Simulation summary

tetragonal ScCu₂Si₂ (I4/mmm) by r²SCAN → nearest neighbours (Si–Si) 2.28 Å, nearest neighbours (Cu–Si) 2.34 Å, nearest neighbours (Sc–Si) 2.92 Å
rhombohedral Sc₂SnC (R-3m) by r²SCAN → electrons per atom (filled shells, Sc 3d) 1.7, electrons per atom (filled shells, Sn 5s) 1.5, band centre from the Fermi level (filled shells, Sn 5s) -7.11 eV, electrons per atom (filled shells, Sn 5p) 2.9, band centre from the Fermi level (filled shells, Sn 5p) -2.40 eV, electrons per atom (filled shells, C 2p) 3.5
rhombohedral La₂Cu₅Zn₁₂ (R-3m) by r²SCAN → absorption of a small sphere in water (400 to 700 nm) 19 μm²/μm³, absorption of a small sphere in water (700 to 1350 nm) 3.7 μm²/μm³
CmBr3·6H2O (P2/c) by r2SCAN+rVV10 → energy above hull 0.0 meV/atom, cohesive energy 3.73 eV/atom, density 3.68 g/cm³, net moment 7 μB per formula unit, formation energy with spin-orbit coupling -1.285 eV/atom
monoclinic CuAl₂Cl₈ (P2₁/c) by r2SCAN+rVV10 → magnetisation 0.042 T
MoRhPdPt (P4mm) by r²SCAN → colour CIELAB (L*) 86, colour CIELAB (a*) 1, colour CIELAB (b*) 0.00, colour CIELAB (C*) 1
trigonal YInTeO₆ (P-31c) by r²SCAN → mean Bader charge (Y) 2.35 e, mean Bader charge (In) 1.99 e, mean Bader charge (Te) 3.44 e, mean Bader charge (O) -1.30 e
monoclinic Ba₂Rh₂Sn (C2/c) by r²SCAN → bulk modulus 58 GPa